Simulation summary

BiGa₂S₄ in No. 126; DFT-r2SCAN; root-mean-square displacement of Bi along one axis at 0 K: 0.037 angstrom; root-mean-square displacement of Ga along one axis at 0 K: 0.046 angstrom; root-mean-square displacement of S along one axis at 0 K: 0.054 angstrom